Q: What does r²SCAN+rVV10 give for C$_{2}$H$_{6}$N$_{4}$NaO$_{4}$P in C2/c, #15?
A: The m*$_{DOS}$ (electrons) is 2.4 m_0, the conduction band effective density of states N$_{c}$ at 300 K is 9.6e+19 per cm³, the energy difference between the first and second conduction bands is 0.23 eV, the hole effective mass is 7.7 m_0, the hole density-of-states effective mass is 9.4 m_0 and the effective DOS N$_{v}$ (T = 300 K) is 7.2e+20 per cm³.

Q: What does r²SCAN+rVV10 give for RbYScBr$_{6}$ in P$\bar{3}$1c, #163?
A: The m*$_{DOS}$ (electrons) is 6.9 m_0, the conduction band effective density of states N$_{c}$ at 300 K is 4.6e+20 per cm³, the E(next same-spin CB) − E(lowest CB) is 0.00 eV, the E$_{CBM}$(opposite spin) − E$_{CBM}$ is 0.20 eV, the hole effective mass is 7.9 m_0 and the hole density-of-states effective mass is 4.5 m_0.

Q: What does r²SCAN give for KLu$_{2}$CuS$_{4}$ in Cmcm, #63?
A: The m*$_{DOS}$ (electrons) is 0.96 m_0, the conduction band effective density of states N$_{c}$ at 300 K is 2.4e+19 per cm³, the energy difference between the first and second conduction bands is 0.00 eV, the hole effective mass is 0.87 m_0, the hole density-of-states effective mass is 1.2 m_0 and the effective DOS N$_{v}$ (T = 300 K) is 3.2e+19 per cm³.

Task: estimate the r²SCAN result for Sr2ZnS3 in Pnma.
Answer: m*$_{DOS}$ (electrons) 0.53 m_0, conduction band effective density of states N$_{c}$ at 300 K 9.8e+18 per cm³, energy difference between the first and second conduction bands 0.05 eV, hole effective mass 1.3 m_0, hole density-of-states effective mass 1.7 m_0 and effective DOS N$_{v}$ (T = 300 K) 5.5e+19 per cm³

Q: What does r²SCAN give for K$_{3}$Sr(PO$_{4}$)$_{2}$ in C2/m, #12?
A: The m*$_{DOS}$ (electrons) is 14 m_0, the conduction band effective density of states N$_{c}$ at 300 K is 1.3e+21 per cm³, the E(next same-spin CB) − E(lowest CB) is 4.63 eV, the hole effective mass is 15 m_0, the hole density-of-states effective mass is 15 m_0 and the effective DOS N$_{v}$ (T = 300 K) is 1.5e+21 per cm³.

Q: What does r²SCAN give for BaBiZnF$_{7}$ in P2$_{1}$/c, #14?
A: The m*$_{DOS}$ (electrons) is 3.9 m_0, the conduction band effective density of states N$_{c}$ at 300 K is 1.9e+20 per cm³, the energy difference between the first and second conduction bands is 0.00 eV, the hole effective mass is 9.6 m_0, the hole density-of-states effective mass is 8.6 m_0 and the effective DOS N$_{v}$ (T = 300 K) is 6.3e+20 per cm³.

Task: estimate the r²SCAN+rVV10 result for indium monoselenide in Pnnm, #58.
Answer: m*$_{DOS}$ (electrons) 0.41 m_0, conduction band effective density of states N$_{c}$ at 300 K 6.6e+18 per cm³, energy difference between the first and second conduction bands 0.82 eV, hole effective mass 0.37 m_0, hole density-of-states effective mass 0.61 m_0 and effective DOS N$_{v}$ (T = 300 K) 1.2e+19 per cm³
In experiments on InSe (γ, R3m), the hole mass is 0.17 m_e (along c, photoluminescence).

Q: What does r²SCAN+rVV10 give for Rb$_{2}$OsBrCl$_{6}$ in P$\bar{1}$, #2?
A: The m*$_{DOS}$ (electrons) is 11 m_0, the conduction band effective density of states N$_{c}$ at 300 K is 9.4e+20 per cm³, the E(next same-spin CB) − E(lowest CB) is 0.02 eV, the hole effective mass is 5.4 m_0, the hole density-of-states effective mass is 11 m_0 and the effective DOS N$_{v}$ (T = 300 K) is 8.8e+20 per cm³.

Task: estimate the r²SCAN+rVV10 result for K$_{4}$As$_{2}$Se$_{5}$ in P2$_{1}$/c, #14.
Answer: m*$_{DOS}$ (electrons) 5.0 m_0, conduction band effective density of states N$_{c}$ at 300 K 2.8e+20 per cm³, energy difference between the first and second conduction bands 0.00 eV, hole effective mass 2.4 m_0, hole density-of-states effective mass 4.9 m_0 and effective DOS N$_{v}$ (T = 300 K) 2.7e+20 per cm³

Q: What does r²SCAN give for LiBiPd$_{2}$O$_{4}$ in P4/nmm, #129?
A: The m*$_{DOS}$ (electrons) is 0.75 m_0, the conduction band effective density of states N$_{c}$ at 300 K is 1.6e+19 per cm³, the energy difference between the first and second conduction bands is 0.00 eV, the hole effective mass is 0.91 m_0, the hole density-of-states effective mass is 0.91 m_0 and the effective DOS N$_{v}$ (T = 300 K) is 2.2e+19 per cm³.

Q: What does r²SCAN give for K$_{4}$NaF$_{5}$ in R$\bar{3}$m, #166?
A: The m*$_{DOS}$ (electrons) is 0.55 m_0, the conduction band effective density of states N$_{c}$ at 300 K is 1e+19 per cm³, the energy difference between the first and second conduction bands is 0.55 eV, the hole density-of-states effective mass is 24 m_0, the effective DOS N$_{v}$ (T = 300 K) is 2.9e+21 per cm³ and the ΔE(VB1–VB2) is 0.01 eV.

Task: estimate the r²SCAN result for Ba$_{3}$PbTa$_{2}$O$_{9}$ in P$\bar{3}$m1, #164.
Answer: m*$_{DOS}$ (electrons) 3.9 m_0, conduction band effective density of states N$_{c}$ at 300 K 1.9e+20 per cm³, energy difference between the first and second conduction bands 0.00 eV, hole effective mass 0.61 m_0, hole density-of-states effective mass 0.58 m_0 and effective DOS N$_{v}$ (T = 300 K) 1.1e+19 per cm³

Task: estimate the r²SCAN result for Li$_{8}$TaNb$_{7}$O$_{24}$ in R3, #146.
Answer: m*$_{DOS}$ (electrons) 8.2 m_0, conduction band effective density of states N$_{c}$ at 300 K 5.9e+20 per cm³, energy difference between the first and second conduction bands 0.00 eV, hole effective mass 4.9 m_0, hole density-of-states effective mass 7.5 m_0 and effective DOS N$_{v}$ (T = 300 K) 5.1e+20 per cm³

Task: estimate the r²SCAN+rVV10 result for C$_{4}$H$_{6}$ClLiN$_{2}$ in Pca2$_{1}$, #29.
Answer: m*$_{DOS}$ (electrons) 3.6 m_0, conduction band effective density of states N$_{c}$ at 300 K 1.7e+20 per cm³, energy difference between the first and second conduction bands 0.01 eV, hole effective mass 3.0 m_0, hole density-of-states effective mass 7.3 m_0 and effective DOS N$_{v}$ (T = 300 K) 5e+20 per cm³

Task: estimate the r²SCAN+U+rVV10 result for Cs$_{2}$TiBr$_{4}$ in I4/mmm, #139.
Answer: m*$_{DOS}$ (electrons) 3.6 m_0, conduction band effective density of states N$_{c}$ at 300 K 1.7e+20 per cm³, E(next same-spin CB) − E(lowest CB) 0.71 eV, hole effective mass 6.2 m_0, hole density-of-states effective mass 7.0 m_0 and effective DOS N$_{v}$ (T = 300 K) 4.7e+20 per cm³

Q: What does r²SCAN+rVV10 give for Sr$_{3}$AsN in C2/m, #12?
A: The m*$_{DOS}$ (electrons) is 0.21 m_0, the conduction band effective density of states N$_{c}$ at 300 K is 2.4e+18 per cm³, the energy difference between the first and second conduction bands is 0.98 eV, the hole effective mass is 0.33 m_0, the hole density-of-states effective mass is 0.37 m_0 and the effective DOS N$_{v}$ (T = 300 K) is 5.7e+18 per cm³.